First-principles data

crystal & case & method & remark & result \\
\hline
Si dangling bond back-bonded to two N and one O near the Si2N2O/Si(001) interface & 3.4 Å into the amorphous Si2N2O from interface 2, total charge 0, reaction: Si-H + H′2 → Si-H′ + HH′ & RPBE + transition-state theory with a kT/h prefactor & one path at one site in one model; not checked against measurements & log10 of the zero-point-corrected forward rate per second (at 125 °C) -16.4; log10 of the zero-point-corrected forward rate per second (at 400 °C) -4.2; log10 of the zero-point-corrected reverse rate per second (at 125 °C) -16.4; log10 of the zero-point-corrected reverse rate per second (at 400 °C) -4.2 \\
regular Hf-O bond near the a-HfO2/a-InGaZnO4 interface & 2.3 Å into the amorphous HfO2 from interface 1, total charge 0, reaction: Hf-O + H2 → Hf-H + H-O & RPBE + transition-state theory with a kT/h prefactor & one path at one site in one model; not checked against measurements & log10 of the zero-point-corrected forward rate per second (at 125 °C) 9.5; log10 of the zero-point-corrected forward rate per second (at 400 °C) 11.1; log10 of the zero-point-corrected reverse rate per second (at 125 °C) 10.8; log10 of the zero-point-corrected reverse rate per second (at 400 °C) 11.9 \\
an O vacancy near the interface of amorphous HfO2 on amorphous In3GaZn2O8 & 2.9 Å into the amorphous In3GaZn2O8 from interface 1, total charge 0, reaction: the O vacancy + H2 → 2 H on its cations & r²SCAN+rVV10 + transition-state theory with a kT/h prefactor & one path at one site in one model; the reactants have a lower arrangement; not checked against measurements & log10 of the zero-point-corrected forward rate per second (at 125 °C) 0.4; log10 of the zero-point-corrected forward rate per second (at 400 °C) 5.8 \\
a regular Ga-O bond near the interface of amorphous HfO2 on amorphous InGa3Zn2O8 & 1.6 Å into the amorphous InGa3Zn2O8 from interface 2, total charge 0, reaction: Ga-O + H2O → Ga-OH + H-O & r²SCAN+rVV10 + transition-state theory with a kT/h prefactor & one path at one site in one model; not checked against measurements & log10 of the zero-point-corrected forward rate per second (at 125 °C) -16.2; log10 of the zero-point-corrected forward rate per second (at 400 °C) -4.1; log10 of the zero-point-corrected reverse rate per second (at 125 °C) -14.8; log10 of the zero-point-corrected reverse rate per second (at 400 °C) -3.2 \\
regular Si-O bond near the interface of Si4O5N2 on Si(001) & 0.7 Å into the Si from interface 1, total charge 0, reaction: Si-O + H2 → Si-H + H-O & HSE06 + transition-state theory with a kT/h prefactor & one path at one site in one model; not checked against measurements & log10 of the zero-point-corrected forward rate per second (at 125 °C) -1.6; log10 of the zero-point-corrected forward rate per second (at 400 °C) 4.6; log10 of the zero-point-corrected reverse rate per second (at 125 °C) -2.9; log10 of the zero-point-corrected reverse rate per second (at 400 °C) 3.8 \\
nitrogen vacancy near the SiO2/GaN(1-100) interface & 3.3 Å into the GaN from interface 1, total charge +2, reaction: H in the N vacancy → the vacancy + H on a nearby anion & HISS + transition-state theory with a kT/h prefactor & one path at one site in one model; not checked against measurements & log10 of the zero-point-corrected forward rate per second (at 125 °C) -15.9; log10 of the zero-point-corrected forward rate per second (at 400 °C) -3.9; log10 of the zero-point-corrected reverse rate per second (at 125 °C) -1.0; log10 of the zero-point-corrected reverse rate per second (at 400 °C) 4.9 \\
N dangling bond (backed by two Si and one Ga) near the interface of Si3N4 on the polar faces of Al0.25Ga0.75N & 1.4 Å into the amorphous Si3N4 from interface 1, the metal face, (0001), of Al0.25Ga0.75N against Si3N4, total charge +1, reaction: N-H + H on an anion → bare N + H2 & r²SCAN + transition-state theory with a kT/h prefactor & one path at one site in one model; a lower spin state wasn't relaxed; not checked against measurements & log10 of the zero-point-corrected forward rate per second (at 125 °C) -40.6; log10 of the zero-point-corrected forward rate per second (at 400 °C) -18.5 \\
an O vacancy near the interface of amorphous SiO2 on amorphous InGaZnO4 (model 2) & 2.3 Å into the amorphous InGaZnO4 from interface 1, total charge 0, reaction: the O vacancy + H2 → 2 H on its cations & HSE06 + transition-state theory with a kT/h prefactor & one path at one site in one model; not checked against measurements & log10 of the zero-point-corrected forward rate per second (at 125 °C) 2.0; log10 of the zero-point-corrected forward rate per second (at 400 °C) 6.7; log10 of the zero-point-corrected reverse rate per second (at 125 °C) -7.9; log10 of the zero-point-corrected reverse rate per second (at 400 °C) 0.8 \\